- α-Al₂O₃(0001) bearing 15.3 bridging OH per nm² (hydroxylated), reaction O-InMe2* + H2O → O-InMe(OH)* + CH4 (co-reactant's ligand exchange; following O-H* + InMe3 → O-InMe2* + CH4; the grafted In is bonded to one O and one OH of the surface), lateral cell size 1.37 nm²: r²SCAN+rVV10 (remark: charges from the smooth valence density) Bader charge of the reacting In atom at the transition state 1.69 e, Bader charge of the reacting C atom at the transition state -0.44 e, Bader charge of the reacting O atom at the transition state -1.27 e, Bader charge of the reacting H atom at the transition state 0.46 e
- hydroxylated bixbyite In2O3(111), with 3.4 bridging OH per nm², reaction O-Sn(OMe)3* + H2O → O-Sn(OH)(OMe)2* + MeOH (co-reactant's ligand exchange; following O-H* + Sn(OMe)4 → O-Sn(OMe)3* + MeOH; the grafted Sn is bonded to two O of the surface), 1.78 nm² cell: r²SCAN+rVV10 Bader charge of the reacting In atom at the transition state 1.96 e, Bader charge of the reacting Sn atom at the transition state 2.51 e, Bader charge of the reacting H atom at the transition state 0.63 e